r2SCAN run on C12H8AgN5S3 (C2) finished: near-Fermi-level density of states (DOS, window half-width ≈ 0.4 eV) = 0.080 states/eV per atom
PBEsol+DMFT run on Fe5Pb (P-3m1, No. 164) finished: calculated band gap Eg = 0.00 eV
r2SCAN run on CoPt (R-3m, No. 166), at 9 GPa finished: near-Fermi-level density of states (DOS, window half-width ≈ 0.2 eV) = 0.860 states/eV per atom, average Fermi velocity = 4.505 10⁵ m/s, spin polarisation of the electronic states near the Fermi level = -62.45 %, largest atomic spin magnetic moment = 2.009 μB; vs experiment: CoPt (CuAuI type, P4/mmm) at ambient pressure: ordered moment = 1.6 μB (for Co, ordered)
PBEsol run on Cu2CdPbS3Te (Cm, No. 8) finished: D_calc = 5.929 g cm⁻³, mean NN distance = 2.380 Å, a-axis length = 8.063 Å, b-axis length = 8.154 Å, lattice constant c = 6.990 Å, angle β between the conventional lattice vectors a and c = 125.2 degrees
SCAN run on Sn3PtS7Te (R3m) (remark: doubtful: it includes the strain energy of another functional's geometry) finished: E_f = -0.40 eV/atom
HSE06 run on CaZrPI (R3m, No. 160) (remark: doubtful: the average over energy may be far from the value at the Fermi level itself, and can even change the other way) finished: near-Fermi-level density of states (DOS, window half-width ≈ 0.2 eV) = 0.214 states/eV per atom
HSE06 run on HgCd3S2Se2 (R3m) finished: calculated smallest valence-to-conduction band gap at the same k-point = 1.008 eV
HSE12+SOC run on PtAg3 (Pm-3m, No. 221) finished: mean atomic volume = 16.8 Å³ per atom